Calculated properties

InGaZnO$_{4}$:W (R3m, 25% substitution on the Zn site, [W] = 3.1×10²¹ cm⁻³), crystal with Ga and Zn in separate layers, periodic array of neutral dopants, at the undoped r2SCAN lattice, lowest competing form, site symmetry m by DFT-r2SCAN (remark: not checked against measurements) → energy relative to the preferred form with site symmetry m 0.01 eV, mean radius R$_{1}$ of the first coordination shell of W 2.079 angstrom, shortest W nearest-neighbor distance 1.969 angstrom, maximum nearest-neighbour distance of W 2.238 angstrom, W offset from the regular lattice position 0.27 angstrom, magnetic moment per dopant atom 2.88 Bohr magnetons